## BeZn₄S₄Te (space group R3m)
vdW-DF3-opt2 results
heat of formation: -0.77 eV atom⁻¹

## CdPdAu₆ (space group I4/mmm)
BLYP results
heat of formation: -0.12 eV atom⁻¹

## KAgO₂ (space group C2/c)
HSE06 results
heat of formation: -0.55 eV atom⁻¹

## Y3SbTe2 (space group Immm)
r2SCAN results
heat of formation: -1.54 eV atom⁻¹

## HfIr₇ (space group Fm3̄m)
PBEsol results
heat of formation: -0.37 eV atom⁻¹

## RuCuP (space group F4̄3m)
PET-OMAD-S (machine-learned potential) results
heat of formation: -0.30 eV atom⁻¹

## Pb3SnS2Se2 (space group Cmmm)
HSE06 results
heat of formation: -0.52 eV atom⁻¹

## NbZn₂Al (space group P4/mmm)
LDA results
remark: doubtful: it includes the strain energy of another functional's geometry
heat of formation: -0.30 eV atom⁻¹

## Li₂SiSSe₂ (space group Imm2)
PBEsol results
heat of formation: -0.88 eV atom⁻¹

## Ti₄S₃O₃ (space group C2)
LDA results
remark: doubtful: it includes the strain energy of another functional's geometry
heat of formation: -2.31 eV atom⁻¹

## CaY₃ (space group P4/mmm)
PET-OMat-S (machine-learned potential) results
heat of formation: 0.07 eV atom⁻¹

## WNbC₂ (space group R3m)
r2SCAN results
heat of formation: -0.28 eV atom⁻¹

## BaLa₂Se₃ (space group P3̄m1)
HSE06 results
heat of formation: -2.22 eV atom⁻¹

## MoAu₆Al (space group P4/mmm)
PET-OMat-S (machine-learned potential) results
remark: not the ground state
heat of formation: 0.12 eV atom⁻¹

## barium aluminum tantalate (space group Fm3̄m)
BLYP results
remark: doubtful: it includes the strain energy of another functional's geometry
heat of formation: -3.18 eV atom⁻¹

## Sc₃CoAl₃SiGe (space group P6̄)
PBEsol results
heat of formation: -0.78 eV atom⁻¹